crystal, case, theory, remark, C 1s core-level shift relative to C bonded to N and 2 C in gas-phase aniline [eV]
"SiO2 (amorphous, Si-CH3 coverage 4.1 nm⁻²)", "C atom (in a molecule with no bond to the surface; bonded to N and 2 C) of intact adsorbed aniline, coverage 0.69 per nm²", HSE06 ΔSCF on r2SCAN+rVV10 geometries, "not checked against measurements; one small patch, and a learned potential made the glass", -1.25